We ran HSE06 on 2H-BaNiO3 in P63/mmc, No. 194 and found that its formation energy from the elements is -1.75 eV per atom.

We ran GGA-PBEsol on tetragonal ordered Hg0.5Cd0.5Se0.5Te0.5 in P-4m2, No. 115 and found that its formation energy from the elements is -0.31 eV per atom.

When rhombohedral ordered Mg0.5Zn0.5HfPt2 in R-3m, No. 166 is calculated with PET-OMat-S (machine-learned potential), the formation energy from the elements is -0.94 eV per atom.

When tetragonal LaYAgAl in P4mm, No. 99 is calculated with SCAN (remark: doubtful: it includes the strain energy of another functional's geometry), the formation energy from the elements is -0.40 eV per atom.